Simulation summary

trigonal MgBeMn2Ga4Mo3O16 (11-20) surface [P3m1] by DFT-r2SCAN -> surface energy 1.4 J m⁻²
monoclinic Na2InAlSn4 (001) surface [C2] by DFT-r2SCAN -> surface energy 0.7 J m⁻²
rhombohedral Cs6CdIn6Sn6 (11-20) surface [R-3] by DFT-r2SCAN (remark: may be polar) -> surface energy 0.2 J m⁻²
orthorhombic Ti5Sn2H8 (010) surface [Cmmm] by DFT-r2SCAN -> surface energy 0.3 J m⁻²